Relaxed structures from a DFT study of the gas-phase protolysis YCp3 + N2H4 → Y(NH2NH)Cp2 + CpH

They can include metastable forms and fragments. Learned potentials proposed many of the starting structures.

A free molecule (10 C, 13 H, 2 N and 1 Y atoms, singlet), relaxed in ωB97X-D3(BJ):
26
pbc="F F F"
Y -0.142 -0.178 -0.248
C 1.853 -1.873 -0.479
H 1.894 -2.459 -1.398
C 2.451 -0.602 -0.264
H 3.06 -0.048 -0.982
C 2.161 -0.201 1.063
H 2.484 0.727 1.538
C 1.365 -1.208 1.661
H 0.984 -1.201 2.684
C 1.183 -2.246 0.708
H 0.619 -3.167 0.859
C -0.323 2.219 0.835
H 0.018 2.345 1.864
C 0.463 2.388 -0.329
H 1.518 2.661 -0.356
C -0.365 2.144 -1.456
H -0.061 2.212 -2.503
C -1.669 1.843 -0.987
H -2.532 1.603 -1.609
C -1.642 1.88 0.427
H -2.491 1.705 1.091
N -1.57 -1.494 -1.219
H -2.174 -2.012 -1.84
N -2.059 -1.507 0.133
H -2.986 -1.105 0.239
H -2.039 -2.426 0.566

The reactants' complex (15 C, 19 H, 2 N and 1 Y atoms, singlet), relaxed in ωB97X-D3(BJ):
37
pbc="F F F"
Y -0.06 -0.156 0.208
C 2.497 -1.073 -0.082
H 3.273 -0.627 0.538
C 1.683 -2.18 0.265
H 1.736 -2.753 1.192
C 0.829 -2.452 -0.832
H 0.101 -3.262 -0.888
C 1.083 -1.493 -1.836
H 0.598 -1.455 -2.813
C 2.12 -0.639 -1.367
H 2.583 0.179 -1.923
C 1.323 0.217 2.472
H 2.074 -0.536 2.706
C -0.04 0.174 2.86
H -0.511 -0.609 3.457
C -0.661 1.36 2.398
H -1.702 1.64 2.554
C 0.298 2.108 1.689
H 0.136 3.092 1.244
C 1.532 1.4 1.732
H 2.481 1.73 1.305
C -2.307 0.085 -1.258
H -2.267 0.703 -2.155
C -2.059 -1.302 -1.198
H -1.791 -1.939 -2.04
C -2.209 -1.719 0.149
H -2.101 -2.738 0.524
C -2.588 -0.589 0.914
H -2.804 -0.588 1.982
C -2.634 0.529 0.051
H -2.901 1.548 0.334
N 0.137 1.696 -2.716
H 0.445 0.764 -2.961
H 0.73 2.367 -3.192
N 0.255 1.831 -1.301
H -0.443 2.499 -0.992
H 1.166 2.186 -1.02
